Computed values

We ran DFT (PBEsol) on SrBiI (P4/nmm) and found that its density is 6.85 g/cm³ and its states at Fermi level is 0.19 per eV per atom.
We ran r2SCAN meta-GGA on Cu2BeCl4 (I-42m) and found that its density is 3.29 g/cm³ and its energy above competing phases is 24 meV/atom.
When Ho4O9Ra3 (No. 155) is calculated with r2SCAN meta-GGA, the density is 8.93 g/cm³ and the energy above competing phases is 6 meV/atom.
We ran r2SCAN+U on CaF6Ni (No. 148) and found that its density is 3.46 g/cm³ and its energy above competing phases is -63 meV/atom.
We ran r2SCAN meta-GGA on filled skutterudite As12Os4Sr and found that its density is 9.18 g/cm³, its energy above competing phases is 14 meV/atom, its cohesive energy is 4.40 eV/atom and its states at Fermi level is 0.77 per eV per atom.
We ran r2SCAN+rVV10 on rubidium thiocyanate (No. 46) and found that its density is 2.56 g/cm³, its energy above competing phases is 40 meV/atom and its cohesive energy is 4.63 eV/atom.
When Cs3Ni2P2 (No. 12) is calculated with r2SCAN+rVV10, the density is 4.90 g/cm³, the cohesive energy is 3.20 eV/atom and the states at Fermi level is 0.382 per eV per atom.
We ran r2SCAN meta-GGA on ThU3B8 (P6/mmm) and found that its density is 12.20 g/cm³, its energy above competing phases is 60 meV/atom, its cohesive energy is 6.51 eV/atom and its states at Fermi level is 0.61 per eV per atom.
When α-lanthanum disulfide (No. 14) is calculated with r2SCAN meta-GGA, the density is 4.81 g/cm³, the energy above competing phases is -8 meV/atom and the cohesive energy is 5.43 eV/atom. When LaS2 (phase not stated) is measured, the cohesive energy is 377.81 kcal/mol, or 5.4611 eV per atom. When LaS2 (tetragonal) is measured, the density is 4.9 g/cm³.
We ran r2SCAN meta-GGA on CaCrN2 (No. 122) and found that its density is 3.81 g/cm³, its energy above competing phases is 165 meV/atom and its cohesive energy is 4.70 eV/atom.
We ran r2SCAN meta-GGA on sodium sulphide (No. 129) and found that its density is 1.99 g/cm³ and its cohesive energy is 2.90 eV/atom. In the lab, Na2S (antifluorite, Fm-3m) shows a cohesive energy of 207.4 kcal/mol. In the lab, Na2S (cubic, Fm-3m) shows a density of 1.856 g/cm³ (287 K).
When CaCuSn (P63/mmc) is calculated with r2SCAN meta-GGA, the density is 5.46 g/cm³, the energy above competing phases is 57 meV/atom, the cohesive energy is 3.52 eV/atom and the states at Fermi level is 0.49 per eV per atom.
When F11Hf3 (No. 5) is calculated with r2SCAN meta-GGA, the density is 6.96 g/cm³, the energy above competing phases is 98 meV/atom and the cohesive energy is 5.96 eV/atom.
We ran r2SCAN meta-GGA on Ga2SrTl2 (No. 139) and found that its density is 8.02 g/cm³, its energy above competing phases is 82 meV/atom, its cohesive energy is 2.62 eV/atom and its states at Fermi level is 0.20 per eV per atom.
We ran r2SCAN meta-GGA on Li2SnS2 (P-3m1) and found that its density is 3.33 g/cm³, its energy above competing phases is 84 meV/atom and its cohesive energy is 3.48 eV/atom.
When BaPd2In2 (P4/nmm) is calculated with DFT (PBEsol), the density is 8.02 g/cm³ and the states at Fermi level is 0.60 per eV per atom.
We ran r2SCAN meta-GGA on Bi2Hf3ReZr3 (No. 38) and found that its density is 11.54 g/cm³, its energy above competing phases is 39 meV/atom, its cohesive energy is 5.68 eV/atom and its states at Fermi level is 0.60 per eV per atom.
When bismuth(III) selenide (No. 12) is calculated with r2SCAN meta-GGA, the density is 6.79 g/cm³, the energy above competing phases is -72 meV/atom and the cohesive energy is 2.86 eV/atom. When Bi2Se3 (R-3m) is measured, the density is 7.51 g/cm³ (298 K) and the cohesive energy is 2.62 eV per atom (heats of formation).
When Li3YSb2 (P-3m1) is calculated with r2SCAN meta-GGA, the density is 4.57 g/cm³.
We ran r2SCAN meta-GGA on Mo2Th (No. 227) and found that its density is 11.36 g/cm³, its energy above competing phases is 168 meV/atom, its cohesive energy is 5.57 eV/atom and its states at Fermi level is 0.68 per eV per atom.
We ran r2SCAN+rVV10 on HgIn2Sn2 (No. 11) and found that its density is 8.43 g/cm³, its energy above competing phases is 62 meV/atom, its cohesive energy is 2.54 eV/atom and its states at Fermi level is 0.44 per eV per atom.
When NbC2O4 (Amm2) is calculated with r2SCAN+rVV10, the density is 2.78 g/cm³ and the cohesive energy is 6.41 eV/atom.
We ran r2SCAN meta-GGA on AuGaTi (No. 216) and found that its density is 9.44 g/cm³, its energy above competing phases is 12 meV/atom and its cohesive energy is 4.10 eV/atom.
We ran r2SCAN meta-GGA on NaPSr (No. 129) and found that its density is 3.06 g/cm³, its energy above competing phases is 26 meV/atom and its cohesive energy is 3.05 eV/atom.